With DFT-HSE06, we obtain for PdW₁₈S₃₅ in P3m1 a calculated band gap of 1.5 eV.
Calculations on Cd₂₇Te₁₉Se₈ in F4̄3m with DFT-HSE06 yield a calculated band gap of 1.2 eV.
Calculations on KSrTiTaN₄ in P4/nmm with DFT-r2SCAN yield a calculated band gap of 0.3 eV.
With DFT-PBEsol, we obtain for Zr3SnO8 in Ia-3 a calculated band gap of 3.5 eV.
With DD-r2SCANH with spin-orbit coupling, we obtain for InSiAsO₆ in P312 a calculated band gap of 6.1 eV.
Calculations on Sr₁₆Ti₁₅PoO₄₈ in R3̄ with DFT-HSE06 yield a calculated band gap of 2.5 eV.
Calculations on Ag₂PbZnS₄ in I4̄ with DFT-HSE06 yield a calculated band gap of 0.7 eV.
With DFT-HSE06, we obtain for Li₅CuS₃ in Imm2 a calculated band gap of 3.5 eV.